BaAgGa₃ (space group I4mm, no. 107), (001) in-plane biaxial strain of +1.6% by HSE06 -> calculated E_gap 0.00 eV